SrPd4Si2 (P42/mnm), neutral Pd interstitial, 28-atom cell, from the pure elements | rVV10 (remark: doubtful: it includes the strain energy of another functional's geometry) | formation enthalpy: 3.05 eV
NbSe$_2$Te$_2$Zr (P2/m), neutral missing Te atom, 24-atom supercell, referenced to the pure elements | optB88-vdW (remark: doubtful: it includes the strain energy of another functional's geometry) | formation enthalpy: 2.21 eV
MgO$_8$Rh$_3$Zn$_2$ (R-3m), neutral missing O atom (next to 3 Rh and 1 Zn), 28-atom supercell, referenced to the pure elements | HSE06 hybrid DFT (remark: doubtful: it includes the strain energy of another functional's geometry) | formation enthalpy: 3.31 eV
As$_8$Ga$_9$N (P31m), neutral missing Ga atom (site 2 of 4), 36-atom supercell, referenced to the pure elements | r2SCAN meta-GGA (remark: doubtful) | formation enthalpy: 3.15 eV
In$_3$La$_{10}$Sb$_3$ (P-62m), neutral In antisite on the La site (14-fold site), 32-atom supercell, referenced to the pure elements | r2SCAN meta-GGA | formation enthalpy: 0.54 eV
Pb7S2Se2Te3 (P-1), neutral Se-on-Te antisite (site 2 of 2), 28-atom cell, from the pure elements | DFT-LDA (remark: doubtful: it includes the strain energy of another functional's geometry) | formation enthalpy: -0.25 eV
Mg$_2$Pd$_8$Pt$_3$ (P-1), neutral Pt antisite on the Pd site (next to 2 Mg, 8 Pd and 2 Pt), 26-atom supercell, referenced to the pure elements | vdW-DF-cx (remark: doubtful: it includes the strain energy of another functional's geometry) | formation enthalpy: -0.03 eV
CMgY$_3$ (Pm-3m), neutral missing Mg atom, 40-atom supercell, referenced to the pure elements | r²SCAN+SOC | formation enthalpy: 1.50 eV
Na4AgI5 (R-3m), neutral I vacancy (site 1 of 3), 30-atom cell, from the pure elements | WC (remark: doubtful: it includes the strain energy of another functional's geometry) | formation enthalpy: 4.03 eV
Mo$_2$Se$_8$VW (P3m1), neutral interstitial Se, 36-atom supercell, referenced to the pure elements | PET-OMat-S (machine-learned potential) (remark: doubtful: it includes the strain energy of another functional's geometry) | formation enthalpy: 1.99 eV
Hf$_2$NTaTi (P4/mmm), neutral missing Hf atom, 40-atom supercell, referenced to the pure elements | r²SCAN+SOC | formation enthalpy: 4.43 eV
Ca$_2$Cu$_4$GaSi$_3$ (P-4m2), neutral missing Ca atom, 30-atom supercell, referenced to the pure elements | DFT-LDA (remark: doubtful: it includes the strain energy of another functional's geometry) | formation enthalpy: 3.98 eV
AuIn$_3$Mg$_{12}$ (P4/mmm), neutral Au antisite on the Mg site (site 2 of 5), 32-atom supercell, referenced to the pure elements | DFT (PBEsol) | formation enthalpy: -0.73 eV
Y4RuIr (C2/c), neutral Ru vacancy, 24-atom cell, from the pure elements | BEEF-vdW (remark: doubtful: it includes the strain energy of another functional's geometry) | formation enthalpy: 1.84 eV
Bi$_2$S$_3$Sb$_2$Se$_3$, neutral S antisite on the Bi site (3-fold site) in a sheet, 30-atom supercell, referenced to the pure elements | r2SCAN meta-GGA | formation enthalpy: 1.57 eV
MgScZn$_3$ (P2$_1$/m), neutral missing Sc atom, 40-atom supercell, referenced to the pure elements | r²SCAN+D3(BJ) (remark: doubtful: it includes the strain energy of another functional's geometry) | formation enthalpy: 2.83 eV
Rb2HfClBr5 (I4mm), neutral Rb vacancy, 36-atom cell, from the pure elements | HSE06 hybrid DFT (remark: doubtful: it includes the strain energy of another functional's geometry) | formation enthalpy: 5.44 eV
LiO$_6$ScTi$_2$ (R3), neutral missing Li atom, 40-atom supercell, referenced to the pure elements | HSE06 hybrid DFT (remark: doubtful: it includes the strain energy of another functional's geometry) | formation enthalpy: 6.25 eV
BiO$_8$Sc$_2$W (Cmmm), neutral missing Sc atom, 24-atom supercell, referenced to the pure elements | HSE06 hybrid DFT (remark: doubtful: it includes the strain energy of another functional's geometry) | formation enthalpy: 13.57 eV
AgCo$_7$Cu$_2$Ni$_2$ (Cm), neutral Ag antisite on the Ni site (next to 1 Ag, 7 Co, 3 Cu and 1 Ni), 36-atom supercell, referenced to the pure elements | DFT (PBEsol) | formation enthalpy: 0.91 eV
In$_7$NP$_6$ (Imm2), neutral missing P atom (site 2 of 3), 28-atom supercell, referenced to the pure elements | MACE-MPA-0+D3(BJ) (machine-learned potential) | formation enthalpy: 1.75 eV
Hf3Co2Zn3 (P31m), neutral N interstitial, 24-atom cell, from the pure elements | DFT (PBEsol) | formation enthalpy: -0.76 eV
Mo$_5$Ta$_3$ (Im-3m), neutral Ta antisite on the Mo site (next to 8 Mo), Mo-rich limit, 32-atom supercell | r²SCAN+SOC | formation enthalpy: 0.11 eV
H$_6$LiNa$_2$Rh (Fm-3m), neutral missing Na atom, 40-atom supercell, referenced to the pure elements | MACE-MPA-0 (machine-learned potential) | formation enthalpy: 1.88 eV